* amorphous SiO2 with 4.1 OH/nm², reaction [C2H2N3]* + Ru(EtCp)2 → EtCp* + [C2H2N3]Ru(EtCp) (Ru(EtCp)2 = bis(ethylcyclopentadienyl)ruthenium) at a full inhibitor layer of 1,2,4-triazole (bound by triazole + OH* → C2H2N3* + H2O; 3.4 per nm²), less one molecule per cell,, supercell area 1.45 nm², p_gas = 10 Pa: transition-state theory on rev-vdW-DF2//r2SCAN+rVV10 (remark: not checked against measurements; a higher saddle may lie on the way; from a constrained structure, not a true saddle; one patch of a glass that a learned potential made; the by-product is still bonded; the slab has a lower form; with estimated vibrations) lg(r_net / s⁻¹) per site, competing pathways excluded, T = 150 °C -36.9, lg(r_net / s⁻¹) per site, competing pathways excluded, T = 250 °C -30.5, lg(r_net / s⁻¹) per site, competing pathways excluded, T = 350 °C -26.1
* amorphous Si3N4 with 4.3 NH2 and 4.3 NH per nm², reaction BuCCH → C6H9* + H* (by C-H scission, opening one of the surface's Si-N bonds; BuCCH = 1-hexyne), 1.16 nm² cell, gas at 10 Pa: transition-state theory on optB88-vdW//r2SCAN+rVV10 (remark: r2SCAN+rVV10 missed its lab check on sticking probabilities; its edge-sharing tetrahedra may be unusually reactive; one patch of a glass that a learned potential made; the product can fall back, so it assumes a further step that takes 1 s; the slab has a lower form) lg(r_net / s⁻¹) per site, competing pathways excluded, T = 150 °C -10.9, lg(r_net / s⁻¹) per site, competing pathways excluded, T = 250 °C -9.2, lg(r_net / s⁻¹) per site, competing pathways excluded, T = 350 °C -9.4, lg(r_net / s⁻¹) per site, competing pathways excluded, T = 450 °C -9.9